| Formula | Space group | System | Method | Remark | Result |
|---|---|---|---|---|---|
| RuAl | Pm-3m | N-N pair (interstitial N), CsCl type structure, 108-site supercell, 2.43 Å apart, sharing 1 host neighbour, each N beside 2 Al and 2 Ru | PBEsol on rescaled r2SCAN geometries | not checked against measurements | binding energy (positive if they attract) -0.680 eV |
| amorphous In-Ga-Zn oxide (In:Ga:Zn = 3:2:1) | - | O atom (bonded to 3 Ga; 3.37 Å from the defect) at interstitial H (charge +1; as a hydroxyl; nearest metals Ga at 2.3 Å, Zn at 2.5 Å, Ga at 2.7 Å, In at 2.7 Å and Ga at 3.0 Å) | HSE06 on r2SCAN geometries | such values missed their lab check; a learned potential made the glass | quadrupole coupling C_Q of ¹⁷O 5.91 MHz |
| an S vacancy with added H near the interface of amorphous SiO2 on monolayer MoS2 | - | 1.5 Å into the monolayer MoS2 from interface 1 | HSE06+D3(BJ) | one site in one model; not checked against measurements | binding energy (positive if bound) relative to a free H atom (charge +1 before and after) 3.48 eV; binding energy (positive if bound) relative to a free H atom (charge 0 before and after) 2.81 eV; binding energy (positive if bound) relative to a free H atom (Fermi level at the VBM of monolayer MoS2) 3.42 eV; binding energy (positive if bound) relative to a free H atom (Fermi level at mid-gap of monolayer MoS2) 2.81 eV |
| a-In-Zn-O (cation ratio In:Zn = 5:1) | - | In atom (bonded to 5 O; to 6 O without the defect; 2.56 Å from the defect) at an O vacancy (charge +2; the missing O was bonded to 4 In; nearest metals In at 2.4 Å, In at 2.4 Å, In at 2.6 Å, In at 2.7 Å and In at 3.6 Å) | r2SCAN | not checked against measurements; a learned potential made the glass; without the cell's charged background, about 0.2 eV higher per unit of positive charge; with the core hole its sign may differ | initial-state In 1s binding-energy shift (relative to its element's mean in the defect-free film) -0.44 eV; initial-state In 1s binding-energy shift (relative to the same atom without the defect) -0.04 eV |
| a-In-Zn-O (cation ratio In:Zn = 1:3) | - | O atom (bonded to 1 In and 3 Zn; 3.50 Å from the defect) at an O vacancy (charge 0; the missing O was bonded to 1 In and 3 Zn; nearest metals In at 1.7 Å, Zn at 1.8 Å, Zn at 2.1 Å, Zn at 2.5 Å and In at 3.3 Å) | LAK on r2SCAN geometries | such values missed their lab check; a learned potential made the glass; it may ionize in a larger cell | quadrupole coupling C_Q of ¹⁷O -2.34 MHz |
| reaction Al(Me-amd)* → Al* + Me-amd* on Al-terminated NiAl(100) | - | Me-amd: N,N'-dimethylacetamidinate | harmonic transition-state theory on r2SCAN+rVV10//rev-vdW-DF2 | the same calculation in rev-vdW-DF2 missed its lab check on barriers | log10 of the forward rate constant in s⁻¹ (200 °C) 4.0; log10 of the forward rate constant in s⁻¹ (300 °C) 5.7; log10 of the forward rate constant in s⁻¹ (400 °C) 6.8; log10 of the backward rate constant in s⁻¹ (300 °C, per site at unit coverages) 1.8 |
| bare (0001)-oriented titanium surface | - | Si atom (in SiH3; bonded to 3 H, and to 3 Ti of the surface) of the adsorbed product of the step SiH4 → SiH3* + H*, areal coverage of 0.84 per square nanometer | r2SCAN+rVV10 | the product may have lower forms | shortest bond length Si-H 1.49 Å; longest bond length Si-H 1.61 Å; shortest bond length Si-Ti (to the surface) 2.54 Å; longest bond length Si-Ti (to the surface) 2.60 Å; height above the adsorbate-free surface's top heavy atom 2.0 Å |
| TiSi (titanium monosilicide) | Pnma | vacancy-assisted cobalt migration, substituting for Si, with an Si vacancy partner, cell setting b < c < a | PBEsol on r2SCAN geometries | not checked against measurements | solute-vacancy binding energy (positive if they attract) 0.32 eV |
| amorphous Ga-Zn oxide (Ga:Zn = 2:1) | - | Ga atom (neighbours O at 1.80, 1.81 and 1.86 Å; H at 1.61 Å; nearest metal Ga at 3.04 Å; 1.61 Å from the defect) at an O vacancy holding one H (charge +1; as H on metal; the missing O was bonded to 3 Ga; nearest metals Ga at 1.7 Å, Ga at 2.1 Å, Ga at 3.0 Å, Ga at 3.0 Å and Zn at 3.1 Å) | LAK on r2SCAN geometries | such values missed their lab check; a learned potential made the glass; the sign means little, as η is near 1 | quadrupole coupling C_Q of ⁷¹Ga 11.7 MHz; field-gradient asymmetry η 0.96 |
| thermal ALD of Ru on Ru(10-11) from Ru(Me-amd)2(CO)2, then O2, then H2 | - | doses: 10 Pa for 2 s then 100 Pa for 10 s then 100 Pa for 10 s, with 5 s purges, Me-amd: N,N'-dimethylacetamidinate | a mean-field microkinetic model on r2SCAN+rVV10//rev-vdW-DF2 (worse than guessing on published processes) | this model missed its lab check; the precursor already loosens a ligand as it lands; the model has no sink for the precursor's carbon, so any that stays limits growth; saturation is unsure, as dense layers rebuild the surface; self-limited growth | net Ru growth per cycle (200 °C) 0.21 atoms/nm²; net Ru growth per cycle (300 °C) 3.2 atoms/nm²; net Ru growth per cycle (400 °C) 3.8 atoms/nm² |
| cleavage of the Si–N bond of the silicon nitride cluster model Si(NHSiH3)2(NH2)-NH2 by H3PO4 in aqueous solution | - | extra explicit waters: 3, etchant: 1 M, mechanism: associative, path: alternative to the lowest found | ωB97M-V/C-PCM//B3LYP-D4 | this method missed its lab check; ωB97M-V's Si-N barriers are far below those from measured etch rates | Gibbs energy barrier at 25 °C (largest rise from the reactants or any minimum reached first) 25.4 kJ/mol |
| perovskite BaTiO3 with 2 Ca for Ba and 2 Hf for Ti in 8 formula units | - | one quasi-random cell, stress-free, space group Cm, pseudocubic axes a ≤ b ≤ c, single domain at 0 K and fixed strain | LDA | the same calculation in r2SCAN+rVV10 missed its lab check; functionals disagree over twofold along one direction; the cell is polar, so this may be a frozen ferroelectric's response | mean static permittivity 101; static permittivity along a 139; static permittivity along b 139; static permittivity along c 26.8 |
| 4H-carborundum | - | vanadium on the silicon site next to magnesium on the silicon site, 4H polytype, charge -2, C1 symmetry, local vibrational mode: the highest of 4, mostly of atoms other than the defect's Mg, in a phonon gap | PBEsol at r2SCAN's lattice | its lab check passed, but had no case like this | harmonic wavenumber 690 cm-1 |
| non-polar orthorhombic (Pbcn) Hf0.5Zr0.5O2 with N on 1.56% of the anion sites and F on 1.56% of the anion sites | - | fully relaxed Hf16Zr16O62NF supercell, one special quasi-random structure | r2SCAN+rVV10 | not checked against measurements | energy relative to the polar Pca21 phase 95.9 meV per formula unit |
| ligand redistribution Al(C2H5)2F(g) + Zn(C2H5)2(g) → Al(C2H5)3(g) + Zn(C2H5)F(g) | - | - | ωB97X-D3(BJ) | - | Al-C distance (new bond in the first product) 1.96 Å; Al-C Mayer bond order (new bond in the first product) 1.03; Hirshfeld charge on the Al in the first product 0.57 e; Zn-F distance (new bond in the second product) 1.76 Å; Zn-F Mayer bond order (new bond in the second product) 0.79; Hirshfeld charge on the Zn in the second product 0.56 e |
| a-Ga-Zn-O (cation ratio Ga:Zn = 5:1) | - | Ga atom (neighbours O at 1.85, 1.85, 1.86 and 1.92 Å; nearest metal Ga at 2.81 Å; 1.89 Å from the defect) at an O vacancy (charge +2; the missing O was bonded to 3 Ga; nearest metals Ga at 1.9 Å, Ga at 2.6 Å, Ga at 2.8 Å, Ga at 3.0 Å and Ga at 3.0 Å) | r2SCAN ΔSCF | not checked against measurements; a learned potential made the glass; includes a lasting rearrangement of the glass; without the cell's charged background, about 0.2 eV higher per unit of positive charge | core-level Ga 2p binding-energy shift (relative to its element's mean in the defect-free film) 0.34 eV |
| NiSi(010) (clean surface, Pnma indexing, b = shortest axis) | - | surface Ni atom (bonded to 5 Si, and to Ta of the adsorbate; 0.2 Å below the adsorbate-free surface's top heavy atom) beside intact adsorbed TaF5, areal coverage of 0.89 per square nanometer | r2SCAN+rVV10 | the thin slab distorts; the surface is metastable, as it has a lower form; partly dissociated, with a bond stretched by over 18%; at best metastable, as a reacted form is lower | shortest bond length Ni-Si 2.27 Å; longest bond length Ni-Si 2.47 Å; bond length Ni-Ta (to the adsorbate) 2.53 Å |
| perovskite CaTiO3/CaZrO3 (111) superlattice | - | Pc phase at zero stress, repeating sequence of 2 and 2 cation layers | r2SCAN+rVV10 | not checked against measurements | mean bond length of Ca 2.448 Å; shortest bond of Ca 2.293 Å; effective coordination number of Ca 6.9; largest displacement of Ca from its ideal site 0.37 Å; mean bond length of Ti 1.972 Å; shortest bond of Ti 1.935 Å |
| zinc-blende ZnS | - | tin on the zinc site (SnZn) | DD-RSH-CAM | a charge may not be stable | transition level above valence band (+2/+1) 2.14 eV; transition level below conduction band (+2/+1) 1.95 eV; transition level above valence band (+1/0) 2.30 eV; transition level below conduction band (+1/0) 1.80 eV |
| P dopant at the coincidence-site-lattice interface between Ir(111) and two stacked graphene sheets | - | solute density one per 0.83 nm², 13:16 coincidence cell, 13.9° rotation, graphene strained by -0.5% and -0.5% | rev-vdW-DF2 | not checked against measurements; an idealized interface, with no sites tried inside the graphene | segregation energy from a substitutional site in bulk Ir (negative if bound) (most stable site) -2.25 eV |
| amorphous phase of In-Ga-Zn-O with 1:1:2 cation stoichiometry | - | O atom (bonded to 4 Zn; 3.82 Å from the defect) at an O vacancy (charge 0; the missing O was bonded to 2 Ga and 1 Zn; nearest metals Zn at 1.5 Å, Ga at 1.8 Å, Ga at 2.1 Å, Zn at 3.1 Å and Zn at 3.3 Å) | HSE06 on r2SCAN geometries | such values missed their lab check; a learned potential made the glass; includes a lasting rearrangement of the glass | quadrupole coupling C_Q of ¹⁷O -2.74 MHz |
| reaction Rh(C2H4)2(acac)* → Rh(CH3C(O)CHC(CH2)O)(C2H4)2* + H* on Rh(111) precovered with 10.2 Si per nm² | - | 1.57 nm² cell, acac: acetylacetonate | harmonic transition-state theory on r2SCAN+rVV10//rev-vdW-DF2 | the same calculation in rev-vdW-DF2 missed its lab check on clean surfaces' barriers; the surface itself rearranges; a bond is so stretched that an adsorbate may be little more than its pieces; an adsorbed state may be short-lived; the slab's lower magnetic state isn't used; may be too fast, as any rise to the separated fragments isn't counted | log10 of the forward rate constant in s⁻¹ (200 °C) 2.6; log10 of the forward rate constant in s⁻¹ (300 °C) 4.4; log10 of the forward rate constant in s⁻¹ (400 °C) 5.6 |
| the reaction MoH2(EtCp)2* → MoH2(cyclo[C(CH2CH2)CHCHCHCH])(EtCp)* + H* on Mo(110) precovered with 9.1 O per nm² | - | 1.75 nm² cell | rev-vdW-DF2 | this method missed its lab check on clean surfaces' barriers | energy of the transition state relative to the gas-phase reactant -2.56 eV; energy of the transition state less that on the clean surface, both relative to the gas 1.51 eV |
| elemental silicon-I | - | vanadium interstitial next to a substitutional gold dopant, lowest-energy configuration for each charge state | HSE06 | - | change in formation energy at a hydrostatic volume change of -1.5% (charge -1, Fermi level at the valence band top) 87 meV; change in formation energy at a hydrostatic volume change of +1.5% (charge -1, Fermi level at the valence band top) -85 meV; change in formation energy at -2% biaxial strain in the (001) plane in the most favourable orientation (charge -1, Fermi level at the valence band top) 35 meV; change in formation energy at +2% biaxial strain in the (001) plane in the most favourable orientation (charge -1, Fermi level at the valence band top) -325 meV; change in formation energy at -1% strain under uniaxial stress along [110] in the most favourable orientation (charge -1, Fermi level at the valence band top) -68 meV; change in formation energy at +1% strain under uniaxial stress along [110] in the most favourable orientation (charge -1, Fermi level at the valence band top) -99 meV |
| amorphous phase of In-Ga-Zn-O with 5:1:6 cation stoichiometry | - | O atom (bonded to 2 In and 2 Zn; to 2 In and 1 Zn without the defect; 3.92 Å from the defect) at an O vacancy holding one H (charge -1; as H on metal; the missing O was bonded to 3 In and 1 Ga; nearest metals In at 2.2 Å, In at 2.6 Å, Ga at 2.7 Å, In at 2.8 Å and In at 3.3 Å) | r2SCAN | not checked against measurements; a learned potential made the glass; it may ionize in a larger cell; metals trap two of the electrons, and in HSE06 such forms are almost never as stable as charge +1; without the cell's charged background, about 0.2 eV higher per unit of positive charge; with the core hole its sign may differ | initial-state O 1s binding-energy shift (relative to its element's mean in the defect-free film) -0.06 eV; initial-state O 1s binding-energy shift (relative to the same atom without the defect) 0.35 eV |
| TaSi2 (tantalum disilicide) | P6_222 | vacancy-assisted chromium migration, occupying the Ta lattice site, associated with a missing Ta atom | RPBE on r2SCAN geometries | not checked against measurements | solute-vacancy binding energy (positive if they attract) 0.21 eV |
| a-In-Zn-O (cation ratio In:Zn = 1:5) | - | O atom (bonded to 1 In and 3 Zn; 3.16 Å from the defect) at an O vacancy (charge 0; the missing O was bonded to 1 In and 3 Zn; nearest metals Zn at 1.7 Å, Zn at 1.9 Å, Zn at 2.0 Å, In at 2.6 Å and Zn at 3.1 Å) | r2SCAN | such values missed their lab check; a learned potential made the glass; it may ionize in a larger cell | quadrupole coupling C_Q of ¹⁷O 2.38 MHz; field-gradient asymmetry η 0.76 |
| free-standing (001) slab of polar orthorhombic (Pca21) ZrO2 with 6 cation layers | - | polar c axis, 1×2 supercell, 3 OH⁻ adsorbed on the positive surface and as many H⁺ on the negative surface per 53 Å² cell | one-shot HSE06 on r2SCAN+rVV10 orbitals and geometries | not checked against measurements; includes the effect of the field from its faces' net charge; rough, as the bare film leaves this phase | energy change from the bare film (per pair of charges put on the faces, taking up H2O, negative if favorable) -1.178 eV |
| (10-14) surface of NiCl2 with one extra NiCl2 unit | - | reaction Ni* + 2 Cl* + 2 THF(g) → NiCl2(THF)2(g) at the added Ni atom (originally bonded to 4 Cl), A = 1.44 nm² per surface cell | HSE06-D3(BJ)//r2SCAN+rVV10 | not checked against measurements | overall reaction energy per atom removed -0.39 eV |
| wurtzite AlN co-doped with Zn (8.33% of cation sites) and Ti (8.33% of cation sites) | - | biaxially strained (+1%) (0001) film, single Al40Zn4Ti4N48 SQS, coherent polarization reversal through the layered hexagonal phase | LDA | not checked against measurements | switching barrier 253.7 meV per formula unit; energy of the reversed state relative to the start, with the dopants left in place 2.6 meV per formula unit; spontaneous polarization (half the charge switched along c) 125.9 μC/cm² |
| transition state of the gas-phase silylation Ru(C2H5)Cp(CO)2 + SiH2Cl2 → Ru(SiHCl2)Cp(CO)2 + C2H6 | - | on the singlet potential energy surface | ωB97X-D3(BJ) | - | H-C distance (forming bond) 2.19 Å; H-C Mayer bond order (forming bond) 0.04 |
| a-Ga-Zn-O (cation ratio Ga:Zn = 1:5) | - | O atom (bonded to 4 Zn; 3.26 Å from the defect) at interstitial H (charge -1; as H on metal; nearest metals Zn at 1.7 Å, Zn at 1.7 Å, Ga at 2.9 Å, Zn at 3.2 Å and Zn at 3.2 Å) | LAK on r2SCAN geometries | such values missed their lab check; a learned potential made the glass; usually not the lowest form at this charge | quadrupole coupling C_Q of ¹⁷O -1.80 MHz |